{"compound": "Zr(NEt2)4 adsorbed on α-cristobalite SiO2(101) with 4.9 single silanols per nm²", "system": "coverage 0.61 per nm², intact", "method": "ωB97M-V//r2SCAN+rVV10", "remark": "the same calculation in r2SCAN+rVV10 missed its lab check; at best metastable, as a reacted form is lower in r2SCAN+rVV10", "adsorption energy E_ads (negative = exothermic) [eV]": -1.24}
{"compound": "coherently strained W on Re(0001)", "system": "3 monolayers", "method": "r2SCAN+rVV10", "E_vac − EF [eV]": 5.34, "minimum interatomic distance between the first monolayer and substrate Re [Å]": 2.78, "mean Bader charge per first-layer atom [e]": 0.17, "unsigned Hirshfeld spin moment per atom in the outermost layer [μ_B]": 0.00, "d-band center of the top layer relative to the Fermi level [eV]": 0.12}
{"compound": "gas-phase dissociative ionization e⁻ + AlH2(iPr) → AlH2 + iPr⁺ + 2 e⁻", "method": "B2GP-PLYP-D3(BJ)//ωB97X-D3(BJ)", "remark": "not checked against measurements", "thermochemical threshold at 0 K [eV]": 10.30}
{"compound": "amorphous In-Zn oxide (In:Zn = 1:3)", "system": "O atom (bonded to 2 In and 2 Zn; 3.27 Å from the defect) at interstitial H (charge -1; as H on metal; nearest metals Zn at 1.7 Å, Zn at 1.7 Å, Zn at 2.9 Å, In at 2.9 Å and Zn at 3.1 Å)", "method": "LAK on r2SCAN geometries", "remark": "such values missed their lab check; a learned potential made the glass; usually not the lowest form at this charge", "¹⁷O C_Q [MHz]": 2.70}
{"compound": "β-Ga2O3", "space_group": "C2/m", "system": "Na on Ga's site, charge -1, spin 1/2, on the Ga site with 6 O at a mean 2.00 Å, about C1 symmetry, nucleus: Ga with 6 O at 1.94 to 2.05 Å, 2.05 Å from the atom with the most spin", "method": "DD-PBE0 on HSE06 geometries", "⁶⁹Ga quadrupolar coupling constant CQ [MHz]": 18.3, "local spin population from Voronoi analysis [electrons]": -0.005}
{"compound": "ZrO2 + 6.25 at.% Lu (cation basis), orthorhombic Pbca, antipolar, with 1.56% of O sites empty to balance the dopant charge", "system": "stress-free, one quasi-random Zr30Lu2O63 cell", "method": "r2SCAN+rVV10", "remark": "not checked against measurements", "energy above the polar orthorhombic phase (Pca2_1) [meV per formula unit]": -9.7}
{"compound": "amorphous oxide with a metal composition of In:Ga:Zn = 1:1:4", "system": "Zn atom (bonded to 4 O at 1.88 to 2.08 Å) (the 3rd highest in coupling of 3 such), defect-free, quenched sample 2", "method": "LAK on r2SCAN geometries", "remark": "such values missed their lab check; a learned potential made the glass", "⁶⁷Zn quadrupolar coupling constant C_Q [MHz]": -23.5}
{"compound": "thiophene adsorbed on bare Ge(100), with buckled dimers (p(2×2))", "system": "coverage 0.78 per nm², intact", "method": "RPBE-D3//r2SCAN+rVV10", "remark": "the same calculation in r2SCAN+rVV10 missed its lab check", "adsorption energy E_ads (negative = exothermic) [eV]": -0.58}
{"compound": "cleavage of the Si–N bond of the silicon nitride cluster model Si(OH)3-NH2 by H2SO4 in aqueous solution", "system": "3 further explicit waters, etchant at 1 mol/L, its parts already together, associative path", "method": "r2SCAN-D4/SMD//B3LYP-D4", "remark": "this method missed its lab check; in ωB97M-V/SMD it lies below a neighboring minimum, so is no barrier from that side", "Gibbs free energy difference ΔG at 25 °C of transition state 1 (Si-O formation accompanied by H transfer) with respect to the sum of the isolated reactants [kJ/mol]": -23.4}
{"compound": "the gas-phase dissociation TeO → Te + O", "method": "r2SCAN-D4//ωB97X-D3(BJ)", "remark": "not checked against measurements", "bond dissociation energy D_0 [eV]": 3.97}
{"compound": "non-crystalline InGaZnO4", "system": "H atom (neighbours Ga at 1.76 Å (which has 4 O), In at 1.97 Å (5 O); nearest O at 2.47 and 2.51 Å) at interstitial H (charge -1; as H on metal; nearest metals Ga at 1.8 Å, In at 2.0 Å, Ga at 2.9 Å, In at 2.9 Å and In at 3.0 Å)", "method": "r²SCAN", "remark": "such values missed their lab check, which had only other elements; a learned potential made the glass; usually not the lowest form at this charge", "C_Q(²H) [MHz]": 0.050, "asymmetry ηQ of the quadrupole coupling tensor": 0.20}
{"compound": "tetragonal TiTaN2", "space_group": "I41/amd, #141", "system": "Cu–vacancy pair moving on the N sublattice, an ordered alloy", "method": "optB86b-vdW on r2SCAN geometries", "remark": "not checked against measurements; activation energies built on it missed their lab check", "Em along [010] [eV]": 2.63, "upper bound on the barrier to 3D long-range migration, Em [eV]": 2.76, "maximum saddle-point energy of the dopant-moving jumps, with the lowest dopant–vacancy pair as zero [eV]": 1.91}
{"compound": "a 4-atom Cu cluster on monolayer 1T-SnS2", "system": "lowest form found, unreacted with the surface", "method": "GGA-PBEsol", "remark": "the same calculation in r2SCAN+rVV10 missed its lab check; rests on an intact structure that is metastable against reacting with the surface", "average adatom–adatom binding energy per atom of the cluster, isolated-adatom reference (positive = attractive) [eV]": -0.43, "formation energy per metal atom (reference: bulk metal) [eV]": 1.15, "Eb/n relative to isolated gas-phase atoms (positive = bound) [eV]": 2.93, "splitting energy into 2-atom + 2-atom adsorbed clusters [eV]": -0.98}
{"compound": "clean Mo(110)", "system": "tetrakis(dimethylamido)hafnium adsorbed on a full inhibitor layer of trimethoxy(propyl)silane (bound by Si(nPr)(OMe)3 → SiC5H13O2* + CH2O* + ½ H2; 2.0 per nm²), 1.54 nm² cell", "method": "transition-state theory on rev-vdW-DF2//r2SCAN+rVV10", "remark": "not checked against measurements; with estimated vibrations", "decadic logarithm of the molecular desorption rate constant in s⁻¹ at 150 °C": 12.7}
{"compound": "Si(100)-(2×1) with the dangling bond of each dimer atom saturated by H", "system": "gain peak (mostly the antisymmetric deformation of CH3 bonded to N) in the infrared difference spectrum (after less before, reacting groups only, field normal to the surface, 20 cm-1 line width) of the step Si-H* + HfCp(NMe2)3 → Si-Hf(C5H5)(NMe2)2* + HNMe2, 1.2 nm² cell", "method": "r2SCAN+rVV10", "remark": "the product may have lower forms", "harmonic vibrational frequency [cm^-1]": 1498}
{"compound": "oxygen vacancy (V_O) in amorphous indium gallium zinc oxide with In:Ga:Zn = 2:1:2", "method": "HISS", "remark": "a learned potential made the glass; leaves out levels buried in the valence band; some of its traps are shallow in r2SCAN, and may ionise in a larger cell", "inter-site standard deviation of the occupied defect-state Kohn-Sham eigenvalue, charge 0 [eV]": 0.45}